Computed values

- Cs2NbSBr5 (I4mm, no. 107), neutral Br_S, 36-atom supercell, elemental reference states: r2SCAN formation energy -0.51 eV